Computed values

1. Ga-site-doped GaAs (F-43m) with 3.4×10²⁰ Cd atoms per cm³ (1.56% of that sublattice), host at its undoped r2SCAN lattice constants, with an ordered array of neutral impurities: DFT (r2SCAN) (remark: the same calculation in HSE06 missed its lab check) change from spin-orbit coupling in the optical effective mass (undoped host with as many holes in rigid bands) 23 %
2. amorphous InGaZnO4 of low density (5.53 g/cm³), In atom (bonded to 5 O and 1 H; to 5 O without the defect; 2.30 Å from the defect) at interstitial H (charge -1; as H on metal; nearest metals In at 1.8 Å, In at 2.3 Å, Ga at 3.2 Å, Zn at 3.5 Å and Ga at 3.5 Å): DFT (r2SCAN) (remark: such values missed their lab check, which had only other elements; a learned potential made the glass; usually not the lowest form at this charge) quadrupole coupling C_Q of ¹¹⁵In 257 MHz, field-gradient asymmetry η 0.78